Computed values

| crystal | symmetry | method | formation energy [eV per atom] |
|---|---|---|---|
| L12 MnPd3 | Pm-3m | r2SCAN | -0.36 |
| V3S | P42/nbc | r2SCAN | -0.63 |
| monoclinic Na$_5$NbO$_5$ | C2/c, monoclinic | r2SCAN | -2.15 |
| orthorhombic ordered Zr$_{4.5}$Ti$_{0.5}$In | Pmmm, orthorhombic | r2SCAN | -0.16 |